Compound; Space group; System; Method; Remark; Result
gaseous NbFCl3; -; name: trichlorofluoroniobium; CCSD(T)//ωB97X-D3(BJ); not checked against measurements; "ionisation energy (vertical) 8.11 eV; adiabatic ionisation energy 7.85 eV; vertical EA 1.79 eV; adiabatic EA 2.32 eV; VDE (anion) 2.74 eV"
TaN; No. 187; WC prototype, fully relaxed shear in the (112̄2)[1̄1̄23] slip system; r2SCAN meta-GGA; -; "length of the most stretched Ta–N bond at 0% shear strain 2.226 Å; length of the most stretched Ta–N bond at 1.4% shear strain 2.232 Å; length of the most stretched Ta–N bond at 3.5% shear strain 2.243 Å; length of the most stretched Ta–N bond at 7% shear strain 2.261 Å; length of the most stretched Ta–N bond at 10.5% shear strain 2.282 Å; length of the most stretched Ta–N bond at 14% shear strain 2.305 Å"
InGaZnO₄ in the amorphous phase; -; O atom (neighbours Ga at 1.87 Å (which has 5 O), Ga at 1.91 Å (4 O), In at 2.19 Å (5 O), In at 2.38 Å (6 O)), defect-free, melt-quenched sample 3, broadened by 1 eV, energy scale aligned to the experimental peak of ZnO; r²SCAN with a full core hole; "not checked against measurements; a learned potential made the glass"; "oxygen K-edge photoabsorption cross section at peak 1 of 3 1.18 Mb; cross section at the 2nd of 3 maxima in the O K-edge NEXAFS 0.62 Mb; O K-edge absorption cross section at the 3rd of 3 peaks 0.63 Mb"
CaGaGe; No. 194; r2SCAN-optimized geometry; LAK; -; average Fermi velocity 4.61 ×10⁵ m/s
the gas-phase dissociative electron attachment e⁻ + BCl2(OH2) → BCl(OH2) + Cl⁻; -; -; ωB97M-V//ωB97X-D3(BJ); "not checked against measurements; a ligand is only loosely held, with no true bond"; thermochemical onset at 0 K 0.02 eV
4H-SiC; P63mc; Cu on Si's site, 4H polytype, charge -2, spin 1/2, on the hexagonal site of Si, about Cs symmetry, nucleus: Cu with 4 C at 2.01 to 2.05 Å, part of the defect and with the most spin; DD-PBE0 on HSE06 geometries; not checked against measurements; ⁶³Cu quadrupole coupling constant CQ 76.1 MHz
Hf-alloyed anatase TiO₂ with 1 Hf on the Ti sublattice per 8 formula units; -; epitaxial (101) film, +2% in-plane biaxial strain, P1 symmetry; r²SCAN+rVV10; not checked against measurements; "average Ti–ligand bond length 1.957 Å; shortest bond distance involving titanium 1.881 Å; ECN of Ti 5.9; largest titanium shift from the ideal position 0.10 Å; average Hf–ligand bond length 2.059 Å; shortest bond distance involving hafnium 2.022 Å"
Ag; No. 225; diffusion of interstitial H, without tunneling correction, p(H₂) = 1 bar, dilute limit assumed, compound formation ignored; RPBE + harmonic transition-state theory on rescaled r²SCAN geometries and vibrations; the same calculation in r2SCAN missed its lab check on activation energies; "base-10 logarithm of the permeability in atoms per meter per second at 100 °C 5.4; base-10 logarithm of the permeability in atoms per meter per second at 400 °C 11.7; base-10 logarithm of the permeability in atoms per meter per second at 800 °C 14.6"